Computed values

Crystal	Case	Method	Remark	Result
amorphous HfO2 with 6.7 OH per nm²	inhibitor layer of FC6H4NH2 (bound by FC6H4NH2 + OH* → C6H5NF* + H2O), 1.19 nm² cell	HSE06-D3(BJ)//r2SCAN+rVV10	r2SCAN+rVV10 missed its lab check on layers' densities and losses; one patch of a glass that a learned potential made	saturation coverage, until sites run out or further molecules gain over 0.5 eV less than the first 3.3 molecules per nm²
a-Al2O3 (7.2 OH/nm²)	WOCl4 adsorbed on a full inhibitor layer of aniline (bound by aniline + OH* → C6H6N* + H2O; 4.5 per nm²), less one molecule per cell,, surface cell area 1.11 nm²	transition-state theory on HSE06-D3(BJ)//r2SCAN+rVV10	not checked against measurements; its electronic state is in doubt; one patch of a glass that a learned potential made; the slab has a lower form; with estimated vibrations	Arrhenius activation energy of molecular desorption at 400 °C 0.69 eV; common logarithm of k_des in s⁻¹ for the molecularly adsorbed species leaving intact at 250 °C 10.9; common logarithm of k_des in s⁻¹ for the molecularly adsorbed species leaving intact at 400 °C 12.4
a-SiO2 (4.1 OH/nm²)	reaction O-H* + Ir(MeCp)(chd) → O-Ir(MeCp)(chd·H)* (Ir(MeCp)(chd) = (1,3-cyclohexadiene)(methylcyclopentadienyl)iridium), A = 1.45 nm², P = 10 Pa	transition-state theory on HSE06-D3(BJ)//r2SCAN+rVV10	r2SCAN+rVV10 missed its lab check on sticking probabilities; one patch of a glass that a learned potential made; the product can fall back, so it assumes a further step that takes 1 s; the saddle may be that of another motion; the slab has a lower form; with estimated vibrations	log10(r_net / s⁻¹) per site at 150 °C, competing reactions neglected -4.5; log10(r_net / s⁻¹) per site at 250 °C, competing reactions neglected -6.5; log10(r_net / s⁻¹) per site at 350 °C, competing reactions neglected -7.9; log10(r_net / s⁻¹) per site at 450 °C, competing reactions neglected -8.9
clean Cu(111)	reaction Ru(tmm)(CO)3 → Ru(CO)3* + tmm* (Ru(tmm)(CO)3 = tricarbonyl(trimethylenemethane)ruthenium) at a full inhibitor layer of 2,2,6,6-tetramethyl-3,5-heptanedione (enol) (bound by Hthd → C11H19O2* + ½ H2; 1.3 per nm²), A = 1.48 nm², P = 10 Pa	transition-state theory on optB88-vdW//r2SCAN+rVV10	not checked against measurements; a higher saddle may lie on the way; from a constrained structure, not a true saddle; the inhibitors move aside, over an unknown barrier; the product can fall back, so it assumes a further step that takes 1 s; the top may be a constrained point on the way into the layer; with estimated vibrations	log10(r_net / s⁻¹) per site at 150 °C, competing reactions neglected -4.2; log10(r_net / s⁻¹) per site at 250 °C, competing reactions neglected -5.4
non-crystalline Si3N4 with 4.3 surface NH2 and 4.3 surface NH per square nanometer	reaction [C9H21NO3Si]H* + Ru(EtCp)2 → [C9H21NO3Si]Ru(EtCp)* + EtCpH (Ru(EtCp)2 = bis(ethylcyclopentadienyl)ruthenium) at a full inhibitor layer of (3-aminopropyl)triethoxysilane (bound by APTES → SiC9H22NO3* + H*; 1.7 per nm²), A = 1.16 nm², P = 10 Pa	transition-state theory on rev-vdW-DF2//r2SCAN+rVV10	not checked against measurements; a spectator ligand has slipped on or left its metal; an unconfirmed saddle; its edge-sharing tetrahedra may be unusually reactive; one patch of a glass that a learned potential made; the reference layer relaxed to a lower form; the separated products may be too high; the slab has a lower form; with estimated vibrations	log10(r_net / s⁻¹) per site at 150 °C, competing reactions neglected -33.9; log10(r_net / s⁻¹) per site at 250 °C, competing reactions neglected -27.7; log10(r_net / s⁻¹) per site at 350 °C, competing reactions neglected -23.5
a-InGaZnO4 (6.9 OH/nm²)	tetrakis(tert-butoxo)hafnium adsorbed, A = 2.33 nm², P = 10 Pa	transition-state theory on ωB97M-V//r2SCAN+rVV10	not checked against measurements; includes a rearrangement of the surface; one patch of a glass that a learned potential made; the adsorbed molecule has a nearly broken bond; the slab has a lower form	log10(equilibrium coverage) of the molecularly adsorbed species at 250 °C, as a fraction of sites and with reactions neglected 0.0
clean (100) surface of TiN	reaction [C7H5O2]* + Ru(tmm)(CO)3 → [C7H5O2]Ru(tmm)(CO)2* + CO (Ru(tmm)(CO)3 = tricarbonyl(trimethylenemethane)ruthenium) at a full inhibitor layer of benzoic acid (bound by PhCOOH → C7H5O2* + ½ H2; 5.6 per nm²), surface cell area 1.78 nm²	optB88-vdW//r2SCAN+rVV10	not checked against measurements; a structure isn't fully relaxed; from a constrained structure, not a true saddle; its electronic state is in doubt; other bonds change too	ΔE_TS (vs. separated reactants) 15.54 eV; E_TS − E_IS, with the adsorbed state as initial state (IS) 16.06 eV
clean Ru(0001)	reaction C6H17N2Si* → CH2* + C5H15N2Si* at a full inhibitor layer of bis(dimethylamino)dimethylsilane (bound by SiMe2(NMe2)2 → SiC6H17N2* + ½ H2; 1.9 per nm²), surface cell area 1.57 nm²	transition-state theory on r2SCAN+rVV10	this method missed its lab check on layers' densities and losses; the products may lie far above their lowest places; with estimated vibrations	log10(k_rev/s⁻¹) at 250 °C 6.4
Si(100)-(2×1), with one NH2 and one H on each dimer, and every NH2 on the same side of the row	reaction Si-H* + Ru(tmm)(CO)3 → Si-Ru(CO)3(tmm·H)* (Ru(tmm)(CO)3 = tricarbonyl(trimethylenemethane)ruthenium), 1.18 nm² cell, gas at 10 Pa	transition-state theory on optB88-vdW//r2SCAN+rVV10	r2SCAN+rVV10 missed its lab check on sticking probabilities; from a constrained structure, not a true saddle; with estimated vibrations	log10 of the rate constant from the adsorbed state in s⁻¹ at 250 °C -4.3
wurtzite CoO(0001) with 5.7 bridging OH per nm² (a model of cobalt's native oxide)	reaction [C4H9S]* + MoO2Cl2 → Cl* + [C4H9S]MoO2Cl at a full inhibitor layer of butanethiol (bound by BuSH + OH* → C4H9S* + H2O; 5.7 per nm²), less one molecule per cell,, 1.40 nm² cell	r2SCAN+rVV10	not checked against measurements; from a constrained structure, not a true saddle; its electronic state is in doubt; the top may be a constrained point on the way into the layer	ΔE_TS (vs. separated reactants) 0.42 eV
OH-terminated disordered RuO2 layer on Ru(0001) at 3.8 OH/nm², modelling native ruthenium oxide	reaction O-H* + Hf(NMe2)4 → O-Hf(NMe2)3* + HNMe2 (Hf(NMe2)4 = tetrakis(dimethylamido)hafnium) at a full inhibitor layer of acetylacetone (enol) (bound by Hacac + OH* → C5H7O2* + H2O; 2.5 per nm²), less one molecule per cell,, surface cell area 1.57 nm²	rev-vdW-DF2//r2SCAN+rVV10	not checked against measurements; an unconfirmed saddle; its electronic state is in doubt; one patch of a glass that a learned potential made; other bonds change too	ΔE_TS (vs. separated reactants) -1.14 eV; increase in TS energy caused by the inhibitor, relative to the uninhibited surface, each at its best site 1.65 eV
clean W(110)	tricarbonyl(trimethylenemethane)ruthenium adsorbed on a full inhibitor layer of butanethiol (bound by BuSH → C4H9S* + ½ H2; 6.1 per nm²), A = 1.48 nm², P = 10 Pa	transition-state theory on optB88-vdW//r2SCAN+rVV10	not checked against measurements; with estimated vibrations	log10(equilibrium coverage) of the molecularly adsorbed species at 250 °C, as a fraction of sites and with reactions neglected -10.4
H/Ge(100)-(2×1) at one H per dimer atom	reaction Ge-H* + MoOCl4 → Ge-(MoOCl4·H)*, surface cell area 1.28 nm²	optB88-vdW//r2SCAN+rVV10	r2SCAN+rVV10 missed its lab check on barriers; a higher saddle may lie on the way; an electron probably moves on adsorption	E_TS − E_IS, with the adsorbed state as initial state (IS) 1.02 eV
bare tetragonal W2N(001) (β-Mo2N structure type)	reaction Hf(NMe2)4 → C8H23HfN4* + H* (by C-H scission, on the surface's metal atoms; Hf(NMe2)4 = tetrakis(dimethylamido)hafnium), surface cell area 1.46 nm²	optB88-vdW//r2SCAN+rVV10	not checked against measurements; its electronic state is in doubt; the slab has a lower form	ΔE_rxn (separated reactants → adsorbed products, surface annealed) -4.89 eV
pristine cubic TaN(100), distorted	reaction HfCp(OMe)3 → C8H13HfO3* + H* (by C-H scission, with the H going to the surface's N; HfCp(OMe)3 = (cyclopentadienyl)trimethoxohafnium), surface cell area 1.54 nm²	r2SCAN+rVV10	the ideal slab's distortion is peculiar to this cell	H–N separation at the saddle point for the bond that forms 1.28 angstrom; C–H separation at the saddle point for the bond that breaks 1.53 angstrom; minimum possible magnitude of the transition state's imaginary frequency 1406 cm-1
(2×1)-reconstructed Si0.5Ge0.5(100) with each dimer atom capped by one H	reaction Si-H* + HfCp(NMe2)3 → Si-Hf(C5H5)(NMe2)2* + HNMe2 (HfCp(NMe2)3 = (cyclopentadienyl)tris(dimethylamido)hafnium), surface cell area 1.22 nm²	ωB97M-V//r2SCAN+rVV10	r2SCAN+rVV10 missed its lab check on barriers; one random arrangement of the alloy	E_TS − E_IS, with the adsorbed state as initial state (IS) 0.78 eV; ΔE_TS (vs. separated reactants) -0.03 eV